Simulation summary

Within PW6B95-D3(BJ)//ωB97X-D3(BJ), the BH2CH3···AlH2(CH3) product complex formed by gas-phase ligand exchange between BH(CH3)2 and AlH3 (singlet) (remark: not checked against measurements) is found to have a ΔH_298 with respect to the isolated reactants of -138.8 kJ/mol.

an intermediate minimum on the potential energy surface for the gas-phase ligand exchange Co(CH2CHCH2)(CO)3 + BCl3 → CoCl(CO)3 + BCl2CH2CHCH2 (singlet, with both the old and the new bonds) was studied in ωB97M-V//ωB97X-D3(BJ) (remark: not checked against measurements), where its ΔH_298 with respect to the isolated reactants equals -29.4 kJ/mol.

the reactant complex (RC) for the insertion reaction RhCl3 + SiHCl → Rh(SiHCl2)Cl2 in the gas phase (singlet) was studied in ωB97M-V//ωB97X-D3(BJ) (remark: not checked against measurements; a ground state's spin is unsure), where its ΔH_298 with respect to the isolated reactants equals -113.4 kJ/mol.

Within PBE0-D3(BJ)//ωB97X-D3(BJ), the NiH2···AlH2Cl product complex formed by gas-phase ligand exchange between NiHCl and AlH3 (triplet) (remark: not checked against measurements) is found to have a ΔH_298 with respect to the isolated reactants of -175.8 kJ/mol.

Within r2SCAN-D4//ωB97X-D3(BJ), the reactant adduct in the vapor-phase ligand-exchange step PtF6 + In(CH3)3 → Pt(CH3)F5 + In(CH3)2F (triplet) (remark: not checked against measurements; strong spin-orbit coupling is left out) is found to have a ΔH_298 with respect to the isolated reactants of -323.1 kJ/mol.

Within PBE0-D3(BJ)//ωB97X-D3(BJ), the product complex of the gas-phase ligand exchange Ni(dmap)2 + AlH3 → NiH(dmap) + AlH2(dmap) (singlet; dmap: 1-dimethylamino-2-propoxide) (remark: not checked against measurements; spin-contaminated) is found to have a ΔH_298 with respect to the isolated reactants of -287.6 kJ/mol.

Within r2SCAN-D4//ωB97X-D3(BJ), the reactant adduct in the vapor-phase ligand-exchange step NbH3Cl2 + AlH3 → NbH4Cl + AlH2Cl (singlet) (remark: not checked against measurements) is found to have a ΔH_298 with respect to the isolated reactants of -146.9 kJ/mol.

an intermediate of the gas-phase oxidative addition Ir(EtCp)(CO) + SiH2Cl2 → IrH(SiHCl2)(EtCp)(CO) (triplet, with both the old and the new bonds) was studied in r2SCAN-D4//ωB97X-D3(BJ) (remark: not checked against measurements; strong spin-orbit coupling is left out), where its ΔH_298 with respect to the isolated reactants equals -34.2 kJ/mol.